{"compound": "4-formula-unit SrTiO₃ perovskite supercell with 3 Ba substituted for Sr", "system": "lowest arrangement found, (001) film at +3% biaxial strain, space group Pmm2, pseudocubic axes a ≤ b", "method": "PBEsol", "remark": "not checked against measurements; for one orientation of the dopants", "cell length a [Å]": 4.085, "unit cell parameter b [Å]": 4.085, "unit cell parameter c [Å]": 3.868, "formula unit volume V_fu [Å^3]": 64.54, "average cation–anion–cation bond angle between linked octahedra [degrees]": 169.9}
{"compound": "hexagonal Al₀.₇₅Sc₀.₂₅N (layered, basal planes fixed flat) with 6.25% Ca cation-site occupancy and a compensating N-site vacancy fraction of 2.08%", "system": "cell and ions relaxed to zero stress, single Al₃₃Sc₁₂Ca₃N₄₇ SQS cell", "method": "LDA", "remark": "not checked against measurements", "a-axis lattice parameter [Å]": 3.419, "c lattice parameter [Å]": 4.249}
{"compound": "zinc blende Al₀.₇₅Sc₀.₂₅N in which O replaces 6.25% of the anions and 2.08% of the cation sites are vacant for charge compensation", "system": "cell and ions relaxed to zero stress, single Al₃₅Sc₁₂N₄₅O₃ SQS cell", "method": "r2SCAN", "remark": "not checked against measurements", "a-axis lattice parameter [Å]": 4.494}
{"compound": "wurtzite GaN with Zn on 12.5% of the cation sites and Ti on 12.5% of the cation sites", "system": "stress-free, one quasi-random Ga36Zn6Ti6N48 cell", "method": "HSE06", "remark": "not checked against measurements", "a-axis lattice parameter [Å]": 3.213, "c lattice parameter [Å]": 5.180}